Calculated properties

We ran PET-OMat-S (machine-learned potential) on Au3AlGa2Se6 (C2/m) (remark: doubtful: the cells may differ in a second way, such as a distortion that only some of them made, so their differences needn't come from the stated change) and found that its mixing enthalpy with respect to R-3m AuAlSe2 and R-3m AuGaSe2 is 0.287 meV per atom. When Al2Au3GaSe6 (#12) is calculated with r2SCAN (remark: doubtful: the cells may differ in a second way, such as a distortion that only some of them made, so their differences needn't come from the stated change), the mixing enthalpy with respect to R-3m AuAlSe2 and R-3m AuGaSe2 is 0.852 meV per atom.